[LDA] Te2Se in R3m: calculated band gap Eg = 0.39 eV
[r²SCAN] K2ThSnSeS3 in Pm: calculated band gap Eg = 1.65 eV
[r²SCAN] Ge2Si in P-3m1, biaxially strained by -1.5% in the (0001) plane: calculated band gap Eg = 0.51 eV
[HSE06] half-Heusler SnCoTa: calculated band gap Eg = 1.55 eV
[HSE06] V2Ni intermetallic in C2/m: calculated band gap Eg = 0.00 eV
[HSE06+D3] zirconium disulfide (ZrS2) in P63mc, uniaxial strain ∥ [0001]: +3.6%, transverse dimensions constant: calculated band gap Eg = 1.98 eV; vs measured: unstrained ZrS2 (phase not stated): band gap 1.68 eV (single crystal, 298 K, indirect, E perpendicular to c, optical transmission)
[sX-LDA] ordered Cs0.5Na0.5CdSb in P-3m1 (remark: doubtful: the gap is so narrow that the bands may be crossed or inverted): calculated band gap Eg = 0.11 eV
[LAK] Al2CuNiZn2Ti2 in P-4m2: calculated band gap Eg = 0.00 eV
[HSE06] tungsten gold tin carbide W4AuSnC2 in P-6m2: calculated band gap Eg = 0.00 eV
[HISS+SOC] calcium yttrium phosphide CaY2P in R-3m: calculated band gap Eg = 0.00 eV
[HSE06+D3] HRhS2 in Pmn21, -1% biaxial strain in the (010) plane (remark: doubtful: the k-points may have missed a band edge, or a crossing of bands): calculated band gap Eg = 1.53 eV
[HSE06] beta-Sn in I41/amd, +1.5% uniaxial strain along [100]: calculated band gap Eg = 0.00 eV; vs measured: unstrained Sn (I41/amd): band gap 0 eV (a metal, no gap)
[rev-vdW-DF2] ordered Cd0.8Zn0.2S0.8Se0.2 in R3m, biaxially strained by +3.6% in the (0001) plane: calculated band gap Eg = 0.68 eV
[r²SCAN] LaPd4Zn intermetallic in Cmmm, biaxially strained by -3% in the (100) plane: calculated band gap Eg = 0.00 eV
[HSE06] IrCoAl2 intermetallic in Fm-3m, at the lattice parameters of IrRhAl2: calculated band gap Eg = 0.00 eV
[HISS] Ag2InSn intermetallic in Amm2: calculated band gap Eg = 0.00 eV
[TASK] Al3Ga3P2Sb4 in P3m1, at the lattice parameters of Ga3Al3As2Sb4: calculated band gap Eg = 0.00 eV
[HSE06] Mo3Nb intermetallic in Cmcm: calculated band gap Eg = 0.00 eV
[HSE06] BaLaZn2In2 intermetallic in P-3m1: calculated band gap Eg = 0.00 eV
[HSE06] TaCo2In intermetallic in Fm-3m, at the lattice parameters of TaRu2In: calculated band gap Eg = 0.00 eV
[HSE06] Zn2PdNi intermetallic in P4/mmm: calculated band gap Eg = 0.00 eV
[WC] rock-salt BaO in Fm-3m: calculated band gap Eg = 1.84 eV; vs measured: band gap 3.9 eV
[DD-PBE0] cadmium chloride CdCl3 in C2: calculated band gap Eg = 5.83 eV
[PBEsol] Sc2O3 in P-421c: calculated band gap Eg = 4.20 eV; vs measured: Sc2O3 (Ia-3): band gap 6.0 eV (approximate)
[optB86b-vdW] Zn2CaPBr3 in Pm: calculated band gap Eg = 1.61 eV
[SCAN0] lithium magnesium hafnium selenide Li2MgHfSe4 in P2/m: calculated band gap Eg = 2.43 eV
[HLE17] Ga2AgCuS2Se2 in P1: calculated band gap Eg = 1.29 eV
[AM05] ordered Si0.5Ge0.5O2 in Pnc2: calculated band gap Eg = 3.55 eV
[HSE12] Y2Se3 in P-3m1: calculated band gap Eg = 2.03 eV
[RS-DDH] cesium gold bromide Cs2AuBr in R3m: calculated band gap Eg = 4.40 eV
[r²SCAN] NbRh2Al3 intermetallic in P4/mmm, +2% (001) biaxial strain, out-of-plane dimension fixed: calculated band gap Eg = 0.00 eV
[r²SCAN+D3(BJ)-ATM] potassium silver gold selenide KAgAu2Se2 in C2/m: calculated band gap Eg = 1.38 eV